Calculated properties

When tetragonal intermetallic CrFe$_{2}$Ni$_{9}$ (P4/mmm) is calculated with GGA-PBEsol, the formation energy is -0.05 eV per atom.
When trigonal LaMnSbO$_{6}$ (P312) is calculated with PBEsol+U, the mean electron effective mass is 1.58 electron masses.
When orthorhombic strontium gallium silicide Sr$_{4}$GaSi$_{3}$ (Pmm2) (-0.5% uniaxial strain parallel to [001]) is calculated with r²SCAN, the density of states within about 0.2 eV of the Fermi level is 0.264 states/eV per atom, the energy relative to the unstrained cell is 0.173 meV/atom and the uniaxial stress, positive in tension is -0.341 GPa.
When LiTiPb2O6 (R3) is calculated with r²SCAN, the formation energy is -1.88 eV per atom.